First-principles data

Within PET-OMAD-S (machine-learned potential), ordered In0.5Ga0.5P0.5As0.5 in Pmm2, no. 25 is found to have an elastic Debye temperature of 290.9 K.

Within DFT (r2SCAN), CrRu2Sn in R-3m is found to have a magnetic moment of 0.00 μB/atom.

SnPb2SSe2 in I4mm, no. 107 was studied in hybrid DFT (HSE06), where its theoretical band gap equals 0.49 eV.

Within DFT (r2SCAN), beryllium zinc telluride (BeZnTe2) in P3m1, no. 156 (-1.5% biaxial strain in the (0001) plane) is found to have a volume of 25.0 Å³/atom.